Calculated properties

monoclinic HfO2, silicon substituting for hafnium paired with silicon substituting for hafnium, charge +1, spin 1/2, about C1 symmetry, nucleus: Hf with 7 O at 2.03 to 2.27 Å, 3.39 Å from the atom with the most spin | PBEsol on HSE06 geometries | local spin population from Voronoi analysis 0.001 electrons